We ran HSE06 on r2SCAN geometries on an O atom (bonded to 1 Ga and 3 Zn; 2.78 Å from the defect) at an O vacancy holding one H (charge -1; as H on metal; the missing O was bonded to 3 In and 1 Ga; nearest metals Ga at 1.5 Å, Zn at 1.9 Å, Ga at 2.2 Å, Zn at 3.2 Å and Ga at 3.3 Å) in amorphous InGaZnO4 (remark: such values missed their lab check; a learned potential made the glass; metals trap two of the electrons, and in HSE06 such forms are almost never as stable as charge +1) and found that its quadrupole coupling C_Q of ¹⁷O is -3.37 MHz.
When an O atom (bonded to 2 In, 1 Ga and 1 Zn; 2.89 Å from the defect) at interstitial H (charge +1; as a hydroxyl; nearest metals In at 2.6 Å, Zn at 2.7 Å, In at 2.7 Å, Ga at 2.7 Å and In at 2.8 Å) in amorphous 3:1:1 indium-gallium-zinc oxide is calculated with r²SCAN (remark: such values missed their lab check; a learned potential made the glass; the sign means little, as η is near 1), the quadrupole coupling C_Q of ¹⁷O is 2.34 MHz and the field-gradient asymmetry η is 0.96.